{"compound": "bare Al(111)", "system": "surface Al atom (bonded to 9 Al, and to C of the adsorbate; 0.1 Å above the adsorbate-free surface's top heavy atom) beside the adsorbed product of the step W(CO)6 → W(CO)5* + CO*, coverage 0.91 per nm²", "method": "r²SCAN ΔSCF on r²SCAN+rVV10 geometries", "remark": "its lab check passed, but had no case like this; the product may have lower forms", "Al 2p3/2 binding energy (referenced to the Fermi level, calibrated to one measured line) [eV]": 72.93, "Al 2p3/2 CLS relative to the substrate component [eV]": 0.28, "Al 2p3/2 initial-state shift vs. the substrate line [eV]": 0.19, "Al 2p3/2 XPS shift due to final-state effects, measured from the substrate's own peak [eV]": 0.09}
{"compound": "gas-phase ligand exchange Ti(CH3)2Cp2 + AlCl3 → Ti(CH3)2CpCl + AlCpCl2", "method": "ωB97M-V//ωB97X-D3(BJ)", "quantum tunnelling correction factor at 100 °C from the Eckart model for the highest transition state": 1, "quantum tunnelling correction factor at 200 °C from the Eckart model for the highest transition state": 1, "quantum tunnelling correction factor at 300 °C from the Eckart model for the highest transition state": 1, "quantum tunnelling correction factor at 400 °C from the Eckart model for the highest transition state": 1}